DFT results

[r2SCAN] manganese molybdenum nitride (MnMo2N3) in P4/mmm, No. 123: D_calc = 7.36 g cm⁻³, cohesive energy = 5.06 eV per atom, density of states at the Fermi level = 0.364 per eV per atom